Calculated properties

Al$_{2}$O$_{3}$ (R3m, No. 160), neutral Vac$_{\mathrm{O}}$ (site 1 of 3), 35-atom supercell, O-rich conditions by MACE-MPA-0 (machine-learned potential) → energy of formation 6.12 eV